Calculated properties

crystal; symmetry; case; experiment; theory; result
TiZnMnO₄; Imma, no. 74; +0.75% [001] uniaxial strain; -; GGA-PBE; "unit cell dimension a 5.990 angstrom; b 5.996 angstrom; lattice constant c 8.885 angstrom; theoretical density 4.832 g/cm³; mean distance to the closest neighbouring atom 2.013 angstrom; d_min(O–first shell) 1.993 angstrom"
SnSiSe₄; C2, no. 5; -1.5% (010) biaxial strain; -; PET-MAD-S 1.6 (machine-learned potential); mean atomic volume 31 Å³/atom
Zn₄MgS₃Se₂; R3m, no. 160; -; -; vdW-DF-cx; "harmonic average of the effective mass of holes over crystal directions 0.368 m_e; Voigt–Reuss–Hill shear modulus 23.44 GPa; Young's modulus (Voigt–Reuss–Hill average) 62.50 GPa; elastic stiffness c11 100.6 GPa; elastic stiffness c12 50.62 GPa"
GeSi₁₄C; P3m1, no. 156; uniaxial ε_[112̄0] = +1.6%, ε⊥ = 0; -; PET-OMat-S (machine-learned potential); "energy difference ΔE with respect to the unstrained lattice 2.307 meV/atom; uniaxial stress (tension positive) 2.425 GPa"
orthorhombic zinc silicon nitride; -; -; -; r²SCAN; calculated electronic band gap 3.9 eV
sphalerite (zinc sulfide); -; -; band gap = 3.8 eV (cubic, single crystal); GW (G₀W₀@PBE); calculated minimum direct band gap 3.337 eV
GeSi₄C₅; R3m, no. 160; under an applied pressure of 5 GPa; -; LDA; density of states within about 0.2 eV of the Fermi energy 0.177 states/eV per atom
CdHgSeTe; P3m1; -1.5% uniaxial strain along [0001], other dimensions held; -; GGA-PBEsol; "mean distance to the closest neighbouring atom 2.686 angstrom; d_min(Hg–first shell) 2.650 angstrom; longest Hg bond length in the first coordination shell 2.769 angstrom"
A15 PtNb₃; Pm3̄n, no. 223; under an applied pressure of 2 GPa; -; GGA-PBEsol; density of states within about 0.2 eV of the Fermi energy 1.196 states/eV per atom
dhcp copper; -; uniaxial ε_[112̄0] = +1.5%, ε⊥ = 0; -; GFN1-xTB (tight binding); frequency of the lowest Γ-point optical mode (negative values denote imaginary frequencies) 46.45 cm⁻¹
InGeSbTe4; I-4m2; -; -; PET-OMat-S (machine-learned potential); E_form -0.1 eV atom⁻¹
ZnMg₃Ge₂O₈; R3̄m, no. 166; -; -; PBEsol+D3(BJ); E_form -2.3 eV atom⁻¹